Calculations on CoF₃O₂Sn₂ in P2₁/c with r2SCAN+U+rVV10 yield a theoretical density of 5.65 g/cm³ and an energy relative to competing phases of 47 meV atom⁻¹.
Calculations on AlBaO₄Rh in P2₁/m with r²SCAN yield a theoretical density of 5.87 g/cm³, an energy relative to competing phases of 68 meV atom⁻¹ and a cohesive energy of 5.59 eV per atom.
With r²SCAN, we obtain for GaH₄Li in Pnma a theoretical density of 1.61 g/cm³ and a cohesive energy of 2.43 eV per atom.
Calculations on AlGe₃N₅ in P2₁ with r²SCAN yield a theoretical density of 4.81 g/cm³ and a cohesive energy of 4.78 eV per atom.
Calculations on Ge₃Sb₁₆Se₃₀ in P3m1 with r2SCAN+rVV10 yield a theoretical density of 4.47 g/cm³, an energy relative to competing phases of 95 meV atom⁻¹ and a cohesive energy of 3.01 eV per atom.
With r²SCAN, we obtain for O₄ScY in P1̄ a theoretical density of 4.67 g/cm³, an energy relative to competing phases of 76 meV atom⁻¹ and a cohesive energy of 6.40 eV per atom.
Experiment gives Au2Se3 (amorphous) a density of 4.65 g/cm³. With r2SCAN+rVV10, we obtain for Au2Se3 in P21/m (no spin) a theoretical density of 8.82 g/cm³, a cohesive energy of 3.19 eV per atom and a N(EF) of 0.086 per eV per atom.
With r²SCAN, we obtain for BiCd₂GeNaSr in P2₁/m a theoretical density of 6.24 g/cm³, an energy relative to competing phases of 45 meV atom⁻¹, a cohesive energy of 2.31 eV per atom and a N(EF) of 0.01 per eV per atom.
With r²SCAN, we obtain for Mn₅Nb₂Ti₃ in R3m a theoretical density of 6.61 g/cm³, a cohesive energy of 4.32 eV per atom and a N(EF) of 0.838 per eV per atom.
With r2SCAN+U, we obtain for AlCo₂InO₆ in Fdd2 a theoretical density of 5.78 g/cm³ and an energy relative to competing phases of 145 meV atom⁻¹.
With r²SCAN, we obtain for HV₂Zr in C2 a theoretical density of 6.07 g/cm³, an energy relative to competing phases of 63 meV atom⁻¹, a cohesive energy of 4.52 eV per atom and a N(EF) of 0.87 per eV per atom.
Calculations on Cu₄MgO₃ in C2/c with r²SCAN yield a theoretical density of 5.61 g/cm³ and a cohesive energy of 4.23 eV per atom.